Calculated properties

crystal; space group; case; method; remark; result
Ba2CuAu3P8; C2; -; DFT-r2SCAN; -; "hole mass (harmonic mean over directions) 0.234 m_e; energy of mixing from BaAu2P4 and BaCu2P4 in the Fddd structure 0.656 meV/atom"
ordered Cd0.25Mg0.625Zn0.125Te; Amm2; -; DFT-HSE06; -; "hole mass (harmonic mean over directions) 0.353 m_e; energy of mixing from CdZn3Te4 and CdMg3Te4 in the Pmm2 structure 4.142 meV/atom"
BiScSe3; P21/m; -; DFT (LDA); -; hole mass (harmonic mean over directions) 0.511 m_e
ordered Mg0.5Cd0.5S0.75Se0.25; Cm; -; DFT-PBEsol; doubtful; hole mass (harmonic mean over directions) 0.524 m_e
Bi3Sb5O14; P1; -; GAM; -; hole mass (harmonic mean over directions) 2.439 m_e
ordered Mg0.25Zn0.5Hg0.25Se0.5Te0.5; Pm; -; DFT (LDA); -; hole mass (harmonic mean over directions) 0.145 m_e
Ag2TeCl6; R-3; -; PBEsol+D3(BJ); doubtful; hole mass (harmonic mean over directions) 2.508 m_e
Cr2Mg2O7; C2/m; -; r2SCAN+rVV10; doubtful; hole mass (harmonic mean over directions) 4.459 m_e
Al2MgSe3S; Cm; -; DFT-r2SCAN; doubtful; hole mass (harmonic mean over directions) 0.780 m_e
MgSr2S2I2; I4/mmm; -; N12; -; "hole mass (harmonic mean over directions) 0.788 m_e; shear modulus (Hill average) 19.72 GPa; Young's modulus (Hill average) 49.93 GPa; elastic constant C11 74.89 GPa; elastic constant C12 30.23 GPa; elastic constant C13 18.67 GPa"
LaCsTe2; R-3m; -; r2SCAN+D3(BJ)-ATM; -; hole mass (harmonic mean over directions) 0.529 m_e
TlSbF6; C2/m; -; TASK; doubtful; hole mass (harmonic mean over directions) 2.571 m_e
GaIn2Hg3Te3I3; P31m; -; HSE06+D3(BJ); -; "hole mass (harmonic mean over directions) 0.305 m_e; shear modulus (Hill average) 13.52 GPa; Young's modulus (Hill average) 34.44 GPa; highest zone-centre vibration of the computed cell 242.7 cm⁻¹; energy of mixing from HgGaTeI and HgInTeI in the P3m1 structure 0.586 meV/atom; Poisson's ratio (Hill average) 0.274"
ordered Ba0.75Ca0.25Te0.25Se0.75; Amm2; -; DFT-PBEsol; -; "hole mass (harmonic mean over directions) 0.432 m_e; energy of mixing from Ba3CaSe4 and Ba3CaTe4 in the Cmmm structure 7.231 meV/atom"
Al2Ga2B2AsP5; C2; -; vdW-DF2; -; hole mass (harmonic mean over directions) 0.282 m_e
ordered W0.5Mo0.5SSe; Pmc21; free-standing 2D crystal, 2-layer; vdW-DF3-opt2; -; hole mass (harmonic mean over directions) 1.246 m_e